First-principles data

- RuPtZnAl in F-43m: r2SCAN formation enthalpy -0.68 eV per atom
- rhombohedral Ta2CoNi3 in #166: mBEEF calculated Eg 0.00 eV
- Ba2SnPbO6 in C2/m: PBEsol ρ_calc 7.795 g/cm³, average nearest-neighbour interatomic distance 2.200 Å, lattice parameter a 10.28 Å, b lattice parameter 5.926 Å, c-axis lattice parameter 5.987 Å, interaxial angle β in the conventional cell 125.5 °
- Mg2HgZnTe4 in Pmm2: r2SCAN (remark: without LO-TO splitting) highest phonon wavenumber at q = 0 (without LO–TO splitting) 262 1/cm
- tetragonal Ba2SrCaCu in #123, on the lattice of Ba2SrCaAg: HSE06 D(E) averaged from about 0.2 eV below to about 0.2 eV above EF 0.971 states/eV per atom
- orthorhombic PtSi in Pnma: r²SCAN-L D(E) averaged from about 0.2 eV below to about 0.2 eV above EF 0.249 states/eV per atom
- tetragonal AgHg2InS4 in #121: BEEF-vdW formation enthalpy -0.27 eV per atom
- Mg3Pd2AuGa3 in P-62m: PET-OMat-S (machine-learned potential) (remark: without LO-TO splitting) highest phonon wavenumber at q = 0 (without LO–TO splitting) 256 1/cm
- rhombohedral Cd4Zn4S5Se3 in #160: PBEsol elastic tensor component C13 43.54 GPa, elastic tensor component C33 117.7 GPa, elastic tensor component C44 17.68 GPa, Poisson's ratio (Voigt–Reuss–Hill average) 0.346, polycrystalline longitudinal sound velocity 4.283 km/s, vt (polycrystal) 2.079 km/s
- tetragonal LiCrBr4 in #82: r2SCAN cell volume per atom 30.9 A^3/atom
- monoclinic In3GaAs3Sb in #6, +1.5% uniaxial strain along [001], other dimensions held: SOGGA11 (remark: without LO-TO splitting) highest phonon wavenumber at q = 0 (without LO–TO splitting) 237 1/cm
- orthorhombic BaAg2SnO4 in #23: HSE06 (remark: without LO-TO splitting) highest phonon wavenumber at q = 0 (without LO–TO splitting) 635 1/cm
- orthorhombic Ta3Rh5 in #65, -1.6% biaxial strain in the (001) plane: PBEsol calculated Eg 0.00 eV
- orthorhombic Sc4Bi2AsTe in #65: r2SCAN ρ_calc 6.626 g/cm³, average nearest-neighbour interatomic distance 2.855 Å, lattice parameter a 8.313 Å, b lattice parameter 11.71 Å, c-axis lattice parameter 4.120 Å, average distance between Bi and its 6 nearest neighbours 2.932 Å
- hexagonal Cu6AlGe in #187: r²SCAN+SOC D(E) averaged from about 0.2 eV below to about 0.2 eV above EF 0.309 states/eV per atom
- tetragonal AgCuNiSnTe4 in #82: MACE-MPA-0 (machine-learned potential) arithmetic mean of the Voigt and Reuss shear moduli 13.52 GPa, isotropic Young's modulus in the Voigt–Reuss–Hill (VRH) scheme 36.93 GPa, elastic tensor component C11 56.18 GPa, elastic tensor component C12 40.85 GPa, elastic tensor component C13 40.12 GPa, elastic tensor component C33 58.00 GPa